{"compound": "rutile cell of 8 TiO2 formula units with substitution of 1 Y for Ti and 1 Cl for O", "system": "minimum-energy arrangement among those tried, cell and ions relaxed to zero stress, Cm, a ≤ b along the undistorted rutile axes, single-domain state, fixed cell, 0 K", "method": "DFT-PBEsol", "remark": "the same calculation in r2SCAN+rVV10 missed its lab check; the cell is polar, so this may be a frozen ferroelectric's response; undoped rutile TiO2 comes out much too soft", "large-signal εr (E ∥ a, ±1 MV/cm)": 98.3, "P_ind at 1 MV/cm along the less polarizable of +a and −a [μC/cm²]": 8.22, "dielectric energy density under 1 MV/cm applied in the less polarizable sense along a [J/cm³]": 3.68, "a-axis polarisation induced by a field of 1 MV/cm in the more polarisable sense [μC/cm²]": 9.01, "Wst (1 MV/cm, E ∥ a, softer sense) [J/cm³]": 3.59}
{"compound": "one chlorine atom incorporated in delta-phase Ni2Si at the nickel lattice site 4.4 Å below the (100) surface terminated by nickel", "system": "lattice parameters b < a < c", "method": "BEEF-vdW on rescaled rev-vdW-DF2 geometries", "remark": "the same calculation in rev-vdW-DF2 missed its lab check on pure metals; the clean slab may be magnetic; metastable, as a structure with a displaced host atom lies lower", "energy to replace nickel with chlorine, using ferromagnetic solid nickel and gas-phase HCl minus ½ H2 as reservoirs [eV]": 5.22}
{"compound": "α-cristobalite SiO2(101) with 4.9 single silanols per nm²", "system": "surface O atom (bonded to H and Si, and to Ru of the adsorbate; 0.3 Å below the adsorbate-free surface's top heavy atom) beside the adsorbed product of the step O-Ru(C5H5)* + H2 → O-RuH* + CpH (earlier: RuCp2 binds at O-H and loses Cp as CpH), coverage 0.61 per nm²", "method": "r2SCAN on r2SCAN+rVV10 geometries", "remark": "the product may have lower forms", "atoms-in-molecules (AIM) charge on O in the ground state [e]": -1.45, "Bader charge of O with the core hole (hole charge included) [e]": -0.87}
{"compound": "ZnCl2 (bulk)", "space_group": "Pna21", "system": "etch reaction ZnCl2(s) + en(g) → ZnCl2(en)(g) (en = ethylenediamine)", "method": "HSE06-D3(BJ)//r2SCAN+rVV10", "remark": "only r2SCAN+rVV10 has a lab check's verdict", "overall reaction energy per atom removed [eV]": -0.08}
{"compound": "a-InGaZnO4 at a low density of 5.53 g/cm³", "system": "In atom (neighbours O at 2.12, 2.14, 2.16, 2.17 and 2.32 Å; nearest metal Zn at 3.07 Å; 5.14 Å from the defect) at an O vacancy holding one H (charge 0; as H on metal; the missing O was bonded to 4 In; nearest metals In at 2.1 Å, In at 2.2 Å, In at 2.6 Å, In at 2.7 Å and Ga at 3.6 Å)", "method": "DFT (r2SCAN)", "remark": "a learned potential made the glass; this form is never the stable one in HSE06", "Ns↑ − Ns↓ in the atom's PAW sphere [electrons]": 0.000, "p contribution to the atom's net spin in its projector augmented-wave (PAW) sphere [electrons]": 0.000, "d component of the site-projected spin magnetisation (PAW sphere) [electrons]": 0.000}
{"compound": "atomic O adsorbed on Rh(111) precovered with 4.0 CHC per nm²", "system": "1.01 nm² cell", "method": "optB88-vdW//rev-vdW-DF2", "remark": "the same calculation in rev-vdW-DF2 missed its lab check on clean surfaces; the surface itself rearranges", "formation energy relative to H2O(g) and H2(g) [eV]": 0.37, "ΔΔE_ads vs. clean surface (positive = weaker binding) [eV]": 0.21}
{"compound": "sinoite (disilicon dinitride oxide)", "system": "O on the N site (ON), charge -2, spin 1/2, about C1 symmetry, nucleus: Si with 2 O at 1.71 to 1.75 Å and 2 N at 1.75 to 1.81 Å, 2.83 Å from the atom with the most spin", "method": "hybrid DFT (HSE06)", "remark": "this charge is never the stable one; the isotropic part lacks core polarization", "isotropic hyperfine interaction with the ²⁹Si nucleus [MHz]": -327, "A_dip(²⁹Si) (A∥ = A_iso + 2A_dip) [MHz]": -19.9}
{"compound": "NH3* → NH2* + H* on Ru(10-11)", "method": "rev-vdW-DF2", "remark": "not checked against measurements", "reaction energy with each species adsorbed separately [eV]": -0.46}